Computed values

formula	space group	case	method	result
(11-20)-oriented Hf4GePN2 surface	P-6m2	6.6 Å thick film	PET-MAD-S 1.6 (machine-learned potential)	surface energy 2.0 J/m²
(010)-oriented Ti2Ru surface	Cmcm	6.6 Å thick film	BEEF-vdW	theoretical band gap 0.0 eV
MgLa2Zn4Si3	P-4m2	Ni_Zn defect (site 3 of 3), x_Ni = 6.25%	DFT (PBEsol)	density of states within about 0.4 eV of the Fermi level 0.298 states/eV per atom
2H-CuAlO2	P6_3/mmc	Zr_Cu defect, 1 of 8 replaced	DFT (PBEsol)	substitution energy 0.3 eV